Simulation summary

Hf at an Mo site in a-MoN, avg. over sites; PBEsol on r²SCAN geometries (remark: not checked against measurements; a learned potential made the glass; some hops differ from the host atom's; sites were chosen for an easy hop of the host's atom); E_b(solute–V_Mo), neighbouring pair, positive for attraction 0.44 eV; vacancy-hop activation energy relative to Mo self-diffusion (migration barrier difference minus binding energy) -0.85 eV
Ti on Mo's site in amorphous Mo2C, mean over sites; r2SCAN (remark: not checked against measurements; a learned potential made the glass; sites were chosen for an easy hop of the host's atom); E_b(solute–V_Mo), neighbouring pair, positive for attraction 0.08 eV; hopping barrier to a neighbouring vacant Mo site 0.70 eV; vacancy-hop activation energy relative to Mo self-diffusion (migration barrier difference minus binding energy) -0.44 eV